InTe (space group C2/m), biaxially strained by +1.5% in the (001) plane by PBE+D3(BJ) -> d_max from Te to its first coordination shell 2.956 angstrom, strain perpendicular to the (001) plane -2.663 %
CGeOSn (space group P3m1) by RPBE (remark: doubtful: it includes the strain energy of another functional's geometry) -> formation enthalpy 0.2 eV per atom